DFT results

IO₆SrTl (P312), uniaxial strain ∥ [11̄00]: -2% / SOGGA11 / mean atomic volume: 16.6 Å^3/atom
Nb₄PbGaC₂ (niobium lead gallium carbide) (P6̄m2) / PBEsol / mean atomic volume: 15.1 Å^3/atom